Simulation summary

Task: estimate the PBEsol result for the (100) surface plane of NiCu in No. 12 (12.1 Å film).
Answer: surface energy 1.99 J/m²

Task: estimate the PBEsol result for the (101) surface plane of titanium diantimonide in No. 140 (4.3 Å film).
Answer: surface energy 1.09 J/m²

Q: What does PBE give for the (0001) surface plane of α-titanium in No. 194 (9.2 Å film) (remark: doubtful: it includes the strain energy of another functional's geometry)?
A: The surface energy is 2.00 J/m².
When Ti (P63/mmc) is measured, the mean surface energy is 1.7 J/m².

Task: estimate the r2SCAN result for the (11$\bar{2}$0) surface plane of In$_2$CO in No. 160 (7.4 Å film) (remark: doubtful: it includes the strain energy of another functional's geometry).
Answer: surface energy 1.02 J/m²

Q: What does PET-OMat-S (machine-learned potential) give for the (100) surface plane of AgCuAl in No. 12 (13.1 Å film)?
A: The surface energy is 1.11 J/m².

Task: estimate the PET-OMat-S (machine-learned potential) result for the (11$\bar{2}$0) surface plane of TiV$_3$Al$_2$C$_2$ in No. 156 (7.3 Å film).
Answer: surface energy 2.67 J/m²

Task: estimate the PBE result for the (010) surface of Zn4SSeTe2 in Cm (10.4 Å film).
Answer: surface energy 0.24 J/m²

Q: What does CHGNet 0.3.0 (machine-learned potential) give for the (001) surface of Ga in Cmce (7.0 Å film) (remark: doubtful)?
A: The surface energy is 0.23 J/m².
In experiments on Ga (Cmce), the mean surface energy is 0.77 J/m² (293 K).

Task: estimate the PBE result for the (010) surface of PtCuSn2 in Pnnm (10.5 Å film) (remark: doubtful: it includes the strain energy of another functional's geometry).
Answer: surface energy 0.89 J/m²

Q: What does PBE give for the (11-20) surface of HgZnSeTe in R3m (8.8 Å film)?
A: The surface energy is 0.06 J/m².

Task: estimate the BLYP result for the (100) surface plane of BaCoFeAs$_2$ in No. 119 (7.7 Å film) (remark: doubtful: it includes the strain energy of another functional's geometry).
Answer: surface energy 0.89 J/m²

Task: estimate the PBE result for the (001) surface plane of KFeSe$_2$ in No. 15 (7.8 Å film) (remark: not the ground state).
Answer: surface energy 0.41 J/m²

Q: What does r2SCAN give for the (010) surface plane of Cs$_2$AuCuO$_2$ in No. 12 (5.8 Å film)?
A: The surface energy is 0.22 J/m².

Task: estimate the PET-OMat-S (machine-learned potential) result for the (110) surface of VFeSb in F-43m (4.0 Å film).
Answer: surface energy 1.53 J/m²

Q: What does PET-MAD-S 1.6 (machine-learned potential) give for the (010) surface of MoGe2 in Pnma (6.9 Å film)?
A: The surface energy is 1.86 J/m².

Q: What does PBEsol give for the (010) surface plane of Na$_2$ZnHfO$_4$ in No. 12 (6.3 Å film)?
A: The surface energy is 1.30 J/m².

Q: What does PW91 give for the (010) surface plane of HfNbN$_2$ in No. 12 (7.7 Å film) (remark: doubtful: it includes the strain energy of another functional's geometry)?
A: The surface energy is 2.55 J/m².

Task: estimate the PBEsol result for the (010) surface plane of Ta$_2$VC$_3$ in No. 71 (6.5 Å film).
Answer: surface energy 1.71 J/m²

Q: What does PBE give for the (10$\bar{1}$0) surface plane of zinc monoxide (11.4 Å film)?
A: The surface energy is 0.85 J/m².

Task: estimate the PET-OMat-S (machine-learned potential) result for the (100) surface plane of In$_2$GaN$_3$ in No. 36 (15.6 Å film).
Answer: surface energy 1.39 J/m²

Task: estimate the SevenNet-0 (machine-learned potential) result for the (010) surface plane of FeGeSi in No. 46 (5.7 Å film).
Answer: surface energy 1.09 J/m²

Task: estimate the PBE+rVV10L result for the (010) surface of TiPdSi2 in Pmn21 (5.7 Å film) (remark: doubtful: it includes the strain energy of another functional's geometry).
Answer: surface energy 1.02 J/m²

Task: estimate the PBE result for the (100) surface plane of CaFeCoP$_2$ in No. 119 (7.6 Å film) (remark: doubtful).
Answer: surface energy 1.54 J/m²

Task: estimate the PBEsol result for the (100) surface plane of PbSn$_4$ in No. 119 (4.7 Å film).
Answer: surface energy 0.42 J/m²

Q: What does PBE give for the (11-20) surface of ZnSnN2 in R3m (8.5 Å film)?
A: The surface energy is 1.17 J/m².

Q: What does LDA give for the (100) surface plane of W$_2$Co$_2$BAs in No. 31 (6.8 Å film) (remark: doubtful: it includes the strain energy of another functional's geometry)?
A: The surface energy is 2.97 J/m².

Task: estimate the CHGNet 0.3.0 (machine-learned potential) result for the (11$\bar{2}$0) surface plane of InAlNSb in No. 156 (3.9 Å film).
Answer: surface energy 0.26 J/m²

Task: estimate the PBEsol result for the (0001) surface of α-quartz SiO2 in P3221 (16.4 Å film).
Answer: surface energy 2.40 J/m²
In the lab, SiO2 (quartz, P3121) shows a mean surface energy of 0.78 J/m² (powder).

Task: estimate the MACE-MPA-0 (machine-learned potential) result for the (111) surface plane of trilithium antimonide in No. 221 (11.8 Å film).
Answer: surface energy 0.39 J/m²

Q: What does PBEsol give for the (100) surface plane of zirconium(IV) oxide in No. 137 (9.0 Å film)?
A: The surface energy is 1.53 J/m².
As measured, ZrO2 (tetragonal, P42/nmc) has a mean surface energy of 0.9 J/m² (powder, nanostructure, surface enthalpy, nanocrystalline, area from XRD crystallite size, oxide melt solution calorimetry).

Task: estimate the PET-OMat-S (machine-learned potential) result for the (100) surface plane of D022 TaGa$_3$ (7.6 Å film).
Answer: surface energy 1.42 J/m²

Task: estimate the LDA result for the (11$\bar{2}$0) surface plane of VNbN$_2$ in No. 187 (8.5 Å film) (remark: doubtful: it includes the strain energy of another functional's geometry).
Answer: surface energy 3.53 J/m²